First-principles data

[HSE06] monoclinic hafnium dioxide, Y substituting for Hf (Y_Hf), charge 0, spin 1/2, about C1 symmetry, nucleus: O with 2 Hf at 2.14 to 2.16 Å and 1 Y at 2.37 Å, with the most spin (remark: a lower, rearranged state exists): smallest-magnitude principal value of the ¹⁷O hyperfine tensor = 74.4 MHz, principal component of A(¹⁷O) with the second-largest magnitude = 74.9 MHz, largest-magnitude principal value of the ¹⁷O hyperfine tensor = -281 MHz, core-polarization contribution to the ¹⁷O isotropic hyperfine coupling constant = 100 MHz
[HSE06] α-quartz SiO2 (P3221), Zr on Si's site next to interstitial H, charge 0, spin 1/2, about C1 symmetry, nucleus: O with 2 Si at 1.61 Å, 3.72 Å from the atom with the most spin (remark: this charge is never the stable one): smallest-magnitude principal value of the ¹⁷O hyperfine tensor = -20.2 MHz, principal component of A(¹⁷O) with the second-largest magnitude = -20.4 MHz, largest-magnitude principal value of the ¹⁷O hyperfine tensor = -31.6 MHz, core-polarization contribution to the ¹⁷O isotropic hyperfine coupling constant = 2.50 MHz